Calculated properties

harmonic transition-state theory on optB88-vdW//rev-vdW-DF2 run on reaction Ti(N(CH3)2)* + H* → Ti* + HN(CH3)2* on Si/Ti-terminated Ti5Si3(0001) (remark: the same calculation in rev-vdW-DF2 missed its lab check on barriers; the program warned about an electronic state; the saddle is only one stage's, and another may be higher; DFT didn't follow the whole path) finished: log10 of the forward rate constant in s⁻¹ at 200 °C, per site at unit coverages = -8.2, log10 of the forward rate constant in s⁻¹ at 300 °C, per site at unit coverages = -4.3, log10 of the forward rate constant in s⁻¹ at 400 °C, per site at unit coverages = -1.7, log₁₀(k_−1/s⁻¹), reverse step, per site with θ = 1 for each reacting adsorbate, T = 300 °C = 10.2